vdW-DF3-opt2 run on HfSn2Te6 (P-3m1) finished: average volume per atom = 31 Å^3/atom